rev-vdW-DF2 predicts that the reaction Ru(dmpd)2* + H* → Ru(dmpd)* + Hdmpd* on Ru(10-11) (Hdmpd: 2,4-dimethyl-1,3-pentadiene, dmpd: 2,4-dimethylpentadienyl) (remark: this method puts whole depositions too far uphill) has an energy of reaction with all species adsorbed separately of -3.82 eV.
r2SCAN on HSE06 geometries gives an oxygen–oxygen defect pair (Oᵢ–Oᵢ) in alpha-quartz SiO₂ (No. 154) (charge +1, spin 1/2, about C2 symmetry, nucleus: Si with 4 O at 1.59 to 1.64 Å, 2.82 Å from the atom with the most spin, mean of 2 alike) a net spin within the atom's Voronoi cell of 0.002 electrons.
r2SCAN+rVV10//rev-vdW-DF2 gives SiHCl₂(ads) → SiCl₂(ads) + H(ads) on Si-terminated NbSi₂(101̄2) (remark: not checked against measurements) an energy of reaction with all species adsorbed separately of -0.22 eV.
r2SCAN molecular dynamics predicts that one impact of a neutral 25 eV Ar atom on fluorinated (1̄11) facet of m-HfO₂ carrying 18.3 F per nm² (incident along the normal, aimed at a point 0.1 Å from the middle of the widest gap between the top atoms, on a line that passes 1.73 Å from F 1.0 Å above the top and 1.85 Å from F 0.3 Å above the top, slab at 0 K, depths below the host's highest atom, negative above it) (remark: one trajectory, not a mean) has a ΔE_pot at 39 fs of 7.46 eV, a ΔE_pot at 48.8 fs of 7.16 eV, a ΔE_pot at 59.2 fs of 7.76 eV, a ΔE_pot at 69.4 fs of 10.14 eV, a ΔE_pot at 79.7 fs of 9.67 eV and a ΔE_pot at 90 fs of 9.25 eV.
transition-state theory on rev-vdW-DF2//r2SCAN+rVV10 predicts that H2 adsorbed on bare tetragonal W2N(001), of the β-Mo2N type (1.46 nm² cell) (remark: not checked against measurements; its electronic state is in doubt; the adsorbed molecule has a nearly broken bond; the slab has a lower form) has an E_a(molecular desorption, 250 °C) in the Arrhenius rate law of 0.59 eV, a 150 °C rate constant for desorption as the intact molecule, as log10(k/s⁻¹) of 8.5, a 250 °C rate constant for desorption as the intact molecule, as log10(k/s⁻¹) of 9.8, a 350 °C rate constant for desorption as the intact molecule, as log10(k/s⁻¹) of 10.7 and a 450 °C rate constant for desorption as the intact molecule, as log10(k/s⁻¹) of 11.4.
r2SCAN+rVV10 predicts that SiF₂ on (2×1) Si₀.₅Ge₀.₅(100) with the dimer dangling bonds saturated by hydrogen, one H per dimer atom (coverage 0.82 per nm², intact) (remark: one random arrangement of the alloy; at best metastable, as a reacted form is lower in r2SCAN+rVV10) has a deformation energy of the substrate of 0.10 eV, an adsorbate deformation energy of 0.03 eV, an E_int between the deformed adsorbate and surface of -0.61 eV, a non-local van der Waals contribution to the adsorption energy of -0.20 eV, a change in zero-point energy upon adsorption of 0.03 eV and a highest harmonic wavenumber of the adsorbate of 779 1/cm.
HSE06 on r2SCAN+rVV10 geometries gives tetragonal (P42/nmc) Hf0.5Zr0.5O2 with Mg on 9.38% of the cation sites and compensating vacancies on 4.69% of the O sites (stress-free, one quasi-random Zr15Hf14Mg3O61 cell) (remark: the same calculation in r2SCAN+rVV10 missed its lab check) a total energy difference with respect to the polar Pca2_1 polymorph of -11.0 meV per formula unit.
r2SCAN+rVV10//rev-vdW-DF2 gives the surface reaction Ta(CH₃)Cl_ads → TaCl_ads + CH₃_ads on TaSi₂(101̄2), Si termination (remark: this method puts whole depositions too far uphill) an energy of reaction with all species adsorbed separately of -0.57 eV.
ωB97M-V/C-PCM//B3LYP-D4 gives the aqueous cleavage of the In-O bond of In(OH)2(H2O)-OSn(OH)3 (a cluster model of an oxide of In, Ga, Zn or Sn, such as IGZO or ITO) by OH⁻ (3 further explicit waters, etchant at 1 mol/L, hydrolysis) (remark: this method missed its lab check; the metal has fewer neighbors than in many solids, so may react far more easily than its film; the metal may hold too few waters; ωB97M-V's barriers on metals are below measured ones; forms with a further bridge, which can be much lower, were left out) a Gibbs energy of activation at 25 °C taken as the largest increase from the reactants or any preceding minimum of 46.9 kJ/mol and a per-bond log10 TST rate (rate in s⁻¹) for 1 M etchant at T = 25 °C of 4.6.
r2SCAN predicts that an O atom (bonded to 1 In, 1 Ga and 2 Zn; 2.50 Å from the defect) at an O vacancy holding one H (charge -1; as H on metal; the missing O was bonded to 2 Ga and 1 Zn; nearest metals Zn at 1.4 Å, Ga at 1.4 Å, Ga at 2.0 Å, Zn at 3.4 Å and Zn at 3.7 Å) in a-InGaZnO₄ (cooling rate 3 K/ps) (remark: not checked against measurements; a learned potential made the glass; it may ionize in a larger cell; metals trap two of the electrons, and in HSE06 such forms are almost never as stable as charge +1; without the cell's charged background, about 0.2 eV higher per unit of positive charge; with the core hole its sign may differ) has an initial-state chemical shift of the O 1s binding energy from its mean in the defect-free film of -0.04 eV and an O 1s BE shift (initial state only, same atom, defective minus pristine) of -0.45 eV.
HSE06 on r2SCAN geometries (VASP) predicts that substitutional Bi on the P sublattice at an anti-phase boundary on (110) in GaP (No. 216) (after sliding sideways from the ideal structure, charge 0) (remark: not checked against measurements; the reference site may not be converged) has an E_seg at the site nearest the fault plane, negative for binding of -0.239 eV.
r2SCAN gives Zr on In's site at the antiphase boundary on (110) in InAs (F-43m) (after sliding sideways from the ideal structure, charge +1) (remark: not checked against measurements; the reference site may not be converged) an E_seg at the site nearest the fault plane, negative for binding of 0.822 eV and a ΔE_seg (most favorable site near the fault, negative = segregation favored) of 0.011 eV.